Computed values

Formula	Symmetry	System	Method	Remark	Result
SrGa4O7	C2/c	electrons	HSE06+SOC	-	Seebeck coefficient at 300 K (doping 1e+18 per cm³) -368 μV/K; Seebeck coefficient at 300 K (doping 1e+19 per cm³) -181 μV/K; Seebeck coefficient at 300 K (doping 1e+20 per cm³) -53 μV/K
In2AsP	I-42d	at 600 K	r²SCAN+rVV10	-	frequency below which heat is carried (50%) 34 cm-1; frequency below which heat is carried (90%) 73 cm-1
CuInTeS	Cc	for T = 300 K	r²SCAN+rVV10	-	lattice thermal conductivity 5.9 W/(m K); isotopically pure lattice thermal conductivity 6.0 W/(m K); lattice thermal conductivity in 100 nm grains 2.8 W/(m K); lattice thermal diffusivity 3.8 mm²/s; isochoric heat capacity 1.56 MJ/(m³ K); heat capacity weighted anharmonic linewidth percent of frequency 1.6
ordered In₀.₅Al₀.₅N	Pna2₁	electron transport	HSE06+SOC	-	Seebeck coefficient at 600 K (doping 1e+18 per cm³) -398 μV/K; Seebeck coefficient at 600 K (doping 1e+19 per cm³) -208 μV/K; Seebeck coefficient at 600 K (doping 1e+20 per cm³) -69 μV/K
HgCd₂O₃	Imm2	-	r2SCAN	without LO-TO splitting	highest zone-center phonon 457 cm-1
bismuth niobate	C2/c	for T = 300 K	r2SCAN	-	lattice thermal conductivity 1.7 W/(m K); isotopically pure lattice thermal conductivity 1.7 W/(m K); lattice thermal conductivity in 100 nm grains 1.6 W/(m K); lattice thermal diffusivity 0.68 mm²/s; isochoric heat capacity 2.51 MJ/(m³ K); heat capacity weighted anharmonic linewidth percent of frequency 6.9
thorium nitride bromide	P4/nmm	for T = 300 K	r²SCAN+rVV10	-	frequency below which heat is carried in 100 nm grains (50%) 87 cm-1; frequency below which heat is carried in 100 nm grains (90%) 441 cm-1
Sr10MgRu4O20	I4/m	at 600 K	r2SCAN	-	frequency below which heat is carried (50%) 61 cm-1; frequency below which heat is carried (90%) 313 cm-1
RbGaH₂	Pnma	-	HSE06	-	electronic permittivity 4.57; refractive index 2.14; birefringence 0.815; reflectance below the gap 0.132; electronic polarisability 10.3 Å³ per formula unit
Rb₂P₂S₆	Immm	electron transport	HSE06+SOC	-	Seebeck coefficient at 300 K (doping 1e+18 per cm³) -565 μV/K; Seebeck coefficient at 300 K (doping 1e+19 per cm³) -368 μV/K; Seebeck coefficient at 300 K (doping 1e+20 per cm³) -184 μV/K; Seebeck coefficient at 300 K (doping 1e+21 per cm³) -48 μV/K
forsterite (magnesium orthosilicate)	-	-	r2SCAN	-	vibrational free energy (50 K) 87 meV/atom; vibrational free energy (100 K) 87 meV/atom; vibrational free energy (200 K) 82 meV/atom; vibrational free energy (298 K) 71 meV/atom; vibrational free energy (600 K) 6 meV/atom; vibrational free energy (1000 K) -132 meV/atom
ordered ZnGe₀.₅Si₀.₅P₂	I-4	-	r2SCAN	-	nearest neighbours (Si–P) 2.26 Å; nearest neighbours (Ge–P) 2.33 Å; nearest neighbours (Zn–P) 2.36 Å